Task: estimate the optB88-vdW//rev-vdW-DF2 result for Co/Si-terminated CoSi$_2$(110) with adsorbed SiClF$_3$ (remark: the same calculation in rev-vdW-DF2 missed its lab check).
Answer: adsorption energy (negative if bound) -0.37 eV and formation energy (against HF(g), SiH4(g), HCl(g) and H2(g)) -5.19 eV

Task: estimate the HSE06-D3//r²SCAN+rVV10 result for BCl$_3$ on an initially clean, non-crystalline Al$_2$O$_3$ surface (adsorbed as the whole molecule, 0.90 per square nanometre) (remark: not checked against measurements; one small patch, and a learned potential made the glass; at best metastable, as a reacted form is lower in r2SCAN+rVV10; a bond of the surface opens).
Answer: adsorption energy (negative if bound) -2.19 eV

Q: What does optB88-vdW//rev-vdW-DF2 give for SiH$_4$ adsorbed on the Cl-precovered (8.0 nm⁻²), Si-terminated (112) surface of tetragonal WSi$_2$ (lateral cell area: 1.24 nm²) (remark: the same calculation in rev-vdW-DF2 missed its lab check on clean surfaces; the surface itself rearranges; the layer rearranges into a lower form than its reference; may include a further rebuilding of the surface)?
A: The adsorption energy (negative if bound) is -0.32 eV and the change in adsorption energy from the clean surface (positive if weaker) is -0.04 eV.

Task: estimate the ωB97M-V//r²SCAN+rVV10 result for Zr(NEtMe)4 adsorbed on bare Si0.5Ge0.5(100), with buckled dimers (p(2×2)) (adsorbed as the whole molecule, 0.41 per square nanometre) (remark: the same calculation in r2SCAN+rVV10 missed its lab check; partly dissociated, with a bond stretched by over 18%; one random arrangement of the alloy).
Answer: adsorption energy (negative if bound) -4.31 eV

Task: estimate the optB88-vdW//rev-vdW-DF2 result for CoCl$_2$_ad on the CoSi(100) facet terminated by both Co and Si and already bearing CH$_3$ at a surface density of 6.8 nm⁻² (lateral cell area: 1.17 nm²) (remark: the same calculation in rev-vdW-DF2 missed its lab check on clean surfaces; the layer rearranges into a higher form than its reference, and a lower one may exist).
Answer: adsorption energy (negative if bound) -2.73 eV and change in adsorption energy from the clean surface (positive if weaker) 1.12 eV

Q: What does ωB97M-V//r²SCAN+rVV10 give for Sn(NMe2)4 adsorbed on Ge(100)-(2×1), with one OH and one H on each dimer, and every OH on the same side of the row (coverage 0.78 per nm², intact) (remark: not checked against measurements; at best metastable, as a reacted form is lower in r2SCAN+rVV10)?
A: The adsorption energy (negative if bound) is -1.10 eV.

Q: What does r²SCAN+rVV10//rev-vdW-DF2 give for CH3CH2I adsorbed on Rh(111) precovered with 3.0 CH2CHCH2 per nm² (1.01 nm² cell) (remark: the same calculation in rev-vdW-DF2 missed its lab check on clean surfaces; the slab's lower magnetic state isn't used)?
A: The adsorption energy (negative if bound) is -1.18 eV and the change in adsorption energy from the clean surface (positive if weaker) is 0.39 eV.

Q: What does r²SCAN+rVV10//rev-vdW-DF2 give for CH$_3$C(CH$_2$)NH$_2$ adsorbate on NiAl(100), Al-terminated (remark: the same calculation in rev-vdW-DF2 missed its lab check)?
A: The adsorption energy (negative if bound) is -2.78 eV and the formation energy (against CH4(g), NH3(g) and H2(g)) is 0.86 eV.